We ran MACE-MPA-0 (machine-learned potential) on tetragonal CdCu₂ZnO₄ [P4̄2m, tetragonal] (remark: doubtful: the cell and its end members may not have kept one structure) and found that its energy of mixing from Cd3ZnO4 and Cu3ZnO4 in the P-43m structure is 18.17 meV/atom.